## ZnS, Cr migration by the interstitial mechanism, zinc-blende, charge +1, unpaired electrons: 5
RPA+ on HSE06's orbitals results
remark: this method missed its lab check
E_mig for diffusion in three dimensions: 0.58 eV

## zinc-blende boron arsenide in F-43m, migration of the Ti interstitial, charge state +1, unpaired electrons: 3
HSE06 results
remark: If the spin changes on the way, to 1 unpaired electrons, the barrier in r2SCAN could be as low as 2.75 eV; If the spin changes on the way, to 1 unpaired electrons, the barrier in HSE06 could be as low as 2.76 eV
barrier to long-range migration in three dimensions: 3.40 eV

## fluorite-type strontium fluoride, F vacancy (V_F) diffusion, charge state +1
RPA+ on HSE06's orbitals results
single-hop diffusion barrier at the shortest hop distance of 2.90 Å: 0.36 eV

## TiO2, Ag migration by the interstitial mechanism, anatase, charge +1
RPA+ on r2SCAN's orbitals results
remark: this method missed its lab check
E_mig for diffusion in three dimensions: 0.88 eV

## cuprite cuprous oxide in Pn-3m, migration of the K interstitial, charge state +1
r²SCAN results
barrier to long-range migration in three dimensions: 0.28 eV

## zinc-blende gallium arsenide, migration of the C interstitial, charge state 0, unpaired electrons: 2
RPA+ on r2SCAN's orbitals results
remark: The search reached its limit of time before it had tried every likely hop, so a lower path is likelier than usual; If the spin changes on the way, to 0 unpaired electrons, the barrier in r2SCAN could be as low as 0.86 eV; If the spin changes on the way, to 0 unpaired electrons, the barrier in HSE06 could be as low as 0.87 eV
E_mig for diffusion in three dimensions: 1.13 eV

## ZnSe, La migration by the interstitial mechanism, zinc-blende, charge +3
r²SCAN results
remark: this method missed its lab check
E_mig for diffusion in three dimensions: 0.56 eV

## wurtzite beryllium oxide, migration of the N interstitial, charge state -3
RPA+ on HSE06's orbitals results
remark: this method missed its lab check
E_mig for diffusion in three dimensions: 3.03 eV